Simulation summary

theta-CuGa₂, -0.75% biaxial strain in the (001) plane by GGA-PBEsol => lowest optical phonon at the zone centre (negative if imaginary) 69.66 cm⁻¹
In₄NPSb₂ in R3m, rhombohedral by PET-OMat-S (machine-learned potential) => bulk modulus 45 GPa
Sc₂Bi₂As₃I₃ in C2/m, monoclinic by WC => density of states within about 0.2 eV of the Fermi level 0.175 states/eV per atom
CsTe2O6 in R-3m, -1% biaxial strain in the (11-20) plane by GGA-PBEsol (remark: doubtful: the cells may differ in a second way, such as a distortion that only some of them made, so their differences needn't come from the stated change) => strain normal to the (11-20) plane 1.211 %
4H-SiC, -1.6% biaxial strain in the (0001) plane by HSE06@PBE => computed smallest direct gap 4.366 eV [measured: unstrained SiC (cubic, F-43m): smallest direct gap 6.0 eV (300 K)]
ZrSnTe₄ in Cmmm, orthorhombic by PET-OMat-S (machine-learned potential) => volume 35.6 Å³ per atom
KLaZr2O6 in I-42m, at 4.5 GPa by LDA => lattice constant a 5.605 Å, lattice constant c 8.284 Å, density 5.825 g/cm³, mean distance to the nearest neighbour 2.156 Å, shortest distance from La to its first shell of neighbours 2.386 Å, longest distance from La to its first shell of neighbours 2.386 Å
MoRe₃S₄Te₄ in R3m, rhombohedral, -3% biaxial strain in the (0001) plane by GGA-PBE => density of states within about 0.4 eV of the Fermi level 0.229 states/eV per atom, energy relative to the unstrained cell 18.11 meV/atom, mean in-plane stress, positive in tension -4.493 GPa
Ge₂CO₆ in C222, orthorhombic, on the lattice of Si2CO6 by PBEsol+D3 (remark: doubtful) => hole mass (harmonic mean over directions) 2.774 m_e
YVN2Br2 in R3m by PBE+D3(BJ) => volume 17.9 Å³ per atom
sphalerite-type CdSe by PBE+D3 (remark: without LO-TO splitting) => top optical phonon 168 cm⁻¹ [measured: zone-centre TO phonon 169 cm⁻¹ (zincblende, 300 K)]
PtAgCuAl in Pmmm, orthorhombic, +1% biaxial strain in the (001) plane by GGA-PBEsol => volume 14.3 Å³ per atom